First-principles data

Compound & Space group & System & Method & Result & expt. \\
\hline
2H-WS2 & P63/mmc & F on S's site & the study of a defect (r2SCAN+rVV10, against HSE06's band edges) & E_f(defect) at EF = (EV + EC)/2 for the most favorable chemical potentials 1.84 eV & - \\
Pd2S3 & Pmmn, no. 59 & - & r2SCAN+rVV10 & formation enthalpy -0.3 eV atom⁻¹ & - \\
Fe2Co3Ga & P-3m1 & (10-13) surface & r2SCAN & surface formation energy 2.5 J/m² & - \\
stannite Cu2ZnSiTe4 & - & - & r2SCAN & calculated minimum direct band gap 0.58 eV & band gap 1.47 eV (tetragonal) \\
YbSn & P4/mmm, no. 123 & - & PBEsol & Hubbard-I f-to-conduction-band excitation energy 0.4 eV & - \\
SnPOF7 & Pbca & Sb on Sn's site & the study of a defect (r2SCAN+rVV10, against HSE06's band edges) & E_f(defect) at EF = (EV + EC)/2 for the most favorable chemical potentials 0.16 eV & - \\
AgZn2BO4 & I-42m, no. 121 & (110) surface plane & r2SCAN+rVV10 & surface formation energy 1.2 J/m² & - \\
Cu2GaAlSe4 & I-4 & neutral Se vacancy & r2SCAN & change in net magnetic moment per vacancy 0.00 Bohr magnetons & - \\
K8Pb3MgCl16 & C2/m & - & r2SCAN+rVV10 & net magnetization 0.0 Bohr magnetons per atom & - \\
Ca6MoO8 & Fm-3m, no. 225 & - & r2SCAN+U & net magnetization 0.0 Bohr magnetons per atom & - \\
MgO (magnesium oxide) & F-43m, no. 216 & - & an optimally tuned hybrid & calculated E_gap 6.9 eV & MgO (Fm-3m): band gap 8.0 eV (probably optical gap) \\
Sr3Ir & Cmcm, no. 63 & - & vdW-DF-cx & net magnetization 0.0 Bohr magnetons per atom & - \\